Computed values

Compound; Space group; System; Method; Result
Cd2ZnTe3; I-4m2, No. 119; -; Stillinger-Weber (force field); "elastic constant C44 21.75 GPa; Voigt-Reuss-Hill Poisson ratio ν_VRH 0.311; longitudinal sound velocity vl (polycrystalline) 3.525 km s⁻¹; speed of sound (shear waves, polycrystal) 1.844 km s⁻¹; θD^el 193.5 K"
cubic barium zirconium oxide; -; +2.25% uniaxial strain along [001], other dimensions held; mBJ; me* 0.62 m_0